{"compound": "Sc2PtCuAl4", "space_group": "Amm2", "method": "PBEsol", "V/N [A^3/atom]": 16.5}
{"compound": "TaZn3", "space_group": "#187", "system": "at the lattice parameters of TaAu3", "method": "r²SCAN", "ρλ perpendicular to the c-axis [10⁻¹⁶ Ω m²]": 10.02, "ρ0λ along c [10⁻¹⁶ Ω m²]": 25.31}
{"compound": "Ru2NiAl3", "space_group": "Cmmm", "method": "LDA", "remark": "without LO-TO splitting", "highest-frequency Γ mode without LO–TO splitting [cm-1]": 419}
{"compound": "magnesium selenate (MgSeO4)", "space_group": "#82", "system": "+1.5% (001) biaxial strain", "method": "HSE06", "calculated VBM–CBM gap [eV]": 6.29}
{"compound": "Ba2HfZrO6", "space_group": "#225", "system": "at a pressure of 5 GPa", "method": "PBEsol", "lowest q = 0 optical phonon frequency ν_opt (minus sign if imaginary) [cm-1]": -56.30}
{"compound": "Cs2LiAlCl6", "space_group": "#164", "method": "r²SCAN-L", "average electron effective mass [m_0]": 0.64}
{"compound": "Ta8Pd", "space_group": "#139", "method": "PBEsol", "length of lattice vector a [angstrom]": 9.633, "cell parameter along the c axis [angstrom]": 3.353, "density ρ [g/cm^3]": 16.58, "nearest-neighbor distance averaged over all atoms [angstrom]": 2.814}
{"compound": "KSrRhF6", "space_group": "P312", "method": "r²SCAN-L", "ΔHf [eV per atom]": -2.75}